| Compound | Symmetry | Case | Method | Remark | Electron effective mass [mₑ] |
|---|---|---|---|---|---|
| CaAg2GeO4 | I-42m | - | LDA | - | 0.22 |
| BaPbZr2O6 | Pmm2, orthorhombic | under biaxial strain of +1.5% in the (100) plane | PBEsol | - | 0.67 |
| Cd2ZnS3 | I-4m2, tetragonal | +1% [100] uniaxial strain | r2SCAN | - | 0.17 |
| ZrTiO4 | P-4m2, tetragonal | - | rSCAN | doubtful | 1.19 |
| Ba2ZrSnO6 | Fm-3m, cubic | in the unit cell of Ba2TiSnO6 | mBJ | - | 1.28 |
| B3N2P | Cm, monoclinic | -1.2% [010] uniaxial strain | LDA | - | 0.48 |
| LiBaLaTeO6 | F-43m, cubic | at p = 4 GPa | PBEsol | - | 1.07 |
| MgZn6O7 | C2/m, monoclinic | - | PBEsol | - | 0.20 |
| TiSi2O6 | C222, orthorhombic | under biaxial strain of -0.75% in the (100) plane | optB88-vdW | doubtful | 2.78 |
| GaAlPAs | Pmm2, orthorhombic | -0.8% [010] uniaxial strain | WC | - | 0.31 |
| GeZr2SiO8 | Cmm2 | - | PBE | - | 0.83 |
| Si5GeN8 | Cc, monoclinic | sheared by +4.5% between the [001] and [010] axes | PBE+D3(BJ) | - | 0.57 |